Calculated properties

MACE-MPA-0 (machine-learned potential) predicts that ordered In0.8Al0.2Sb (R3m) has a C44 of 15.26 GPa, a VRH Poisson's ratio of 0.312, an empirically estimated Vickers hardness of 2.703 GPa, a longitudinal wave speed c_L in a polycrystal of 3.543 km/s, a transverse elastic wave velocity in the polycrystal of 1.851 km/s and a Θ_D (elastic) of 188.8 K.
PET-MAD-S 1.6 (machine-learned potential) predicts that SrSnTe2 (R-3m) has a C44 of 33.98 GPa, a VRH Poisson's ratio of 0.246, a longitudinal wave speed c_L in a polycrystal of 3.526 km/s, a transverse elastic wave velocity in the polycrystal of 2.047 km/s and a Θ_D (elastic) of 206.4 K.
GGA-PBEsol predicts that Ca2AuGa (Fm-3m) has a C44 of 37.97 GPa, a direction-averaged Drude plasma frequency of 6.366 eV, a ρ_0λ averaged over transport directions of 10.06 10⁻¹⁶ Ω m², a VRH Poisson's ratio of 0.294, a longitudinal wave speed c_L in a polycrystal of 3.631 km/s and a transverse elastic wave velocity in the polycrystal of 1.962 km/s.
PET-OMat-S (machine-learned potential) predicts that CrMn2Pt (P4/mmm) has a C44 of 135.2 GPa, a VRH Poisson's ratio of 0.158, a longitudinal wave speed c_L in a polycrystal of 4.897 km/s, a transverse elastic wave velocity in the polycrystal of 3.123 km/s and a Θ_D (elastic) of 428.2 K.
PET-OMat-S (machine-learned potential) predicts that Al4AsSb3 (P3m1) has a C44 of 24.70 GPa, a VRH Poisson's ratio of 0.260, an empirically estimated Vickers hardness of 4.434 GPa, a longitudinal wave speed c_L in a polycrystal of 4.763 km/s, a transverse elastic wave velocity in the polycrystal of 2.713 km/s and a Θ_D (elastic) of 293.8 K.
MACE-MPA-0+D3(BJ) (machine-learned potential) predicts that ordered BeSe0.5Te0.5 (I-42d) has a C44 of 54.99 GPa, a VRH Poisson's ratio of 0.266, a longitudinal wave speed c_L in a polycrystal of 5.368 km/s, a transverse elastic wave velocity in the polycrystal of 3.031 km/s and a Θ_D (elastic) of 372.8 K.
GGA-PBEsol predicts that CaMg2La (Fm-3m) has a C44 of 31.25 GPa, a VRH Poisson's ratio of 0.246, a longitudinal wave speed c_L in a polycrystal of 4.312 km/s, a transverse elastic wave velocity in the polycrystal of 2.504 km/s and a Θ_D (elastic) of 266.0 K.
SevenNet-0 (machine-learned potential) predicts that Mg2NiAg (P4/mmm) has a C44 of 45.85 GPa, a VRH Poisson's ratio of 0.350, a longitudinal wave speed c_L in a polycrystal of 4.794 km/s, a transverse elastic wave velocity in the polycrystal of 2.301 km/s and a Θ_D (elastic) of 303.1 K.
GGA-PBEsol gives KTlTe2 (I4/mcm) a C44 of 5.76 GPa, a VRH Poisson's ratio of 0.293, a longitudinal wave speed c_L in a polycrystal of 2.221 km/s, a transverse elastic wave velocity in the polycrystal of 1.203 km/s and a Θ_D (elastic) of 123.9 K.
PET-OMat-S (machine-learned potential) predicts that NbIr4 (I4/m) has a C44 of 212.6 GPa, a VRH Poisson's ratio of 0.256, a longitudinal wave speed c_L in a polycrystal of 5.231 km/s, a transverse elastic wave velocity in the polycrystal of 2.996 km/s and a Θ_D (elastic) of 400.4 K.
PET-OMAD-S (machine-learned potential) predicts that HgCu4 (I4/m) has a C44 of 61.38 GPa, a VRH Poisson's ratio of 0.385, a longitudinal wave speed c_L in a polycrystal of 3.995 km/s, a transverse elastic wave velocity in the polycrystal of 1.730 km/s and a Θ_D (elastic) of 247.2 K.
GGA-PBEsol gives ordered Rb0.5K0.5Cl (Fm-3m) a C44 of 6.81 GPa, a VRH Poisson's ratio of 0.281, a longitudinal wave speed c_L in a polycrystal of 3.474 km/s, a transverse elastic wave velocity in the polycrystal of 1.917 km/s and a Θ_D (elastic) of 209.8 K. When Rb0.5K0.5Cl (alloy, rock salt, Fm-3m) is measured, the Poisson's ratio is 0.288 (300 K, Hill average from single-crystal constants, resonance), the longitudinal speed of sound is 3.393 km/s (300 K, Hill average from single-crystal constants, resonance), the transverse speed of sound is 1.851 km/s (300 K, Hill average from single-crystal constants, resonance) and the Debye temperature is 191 K (300 K, from elastic constants, Hill average from single-crystal constants, resonance).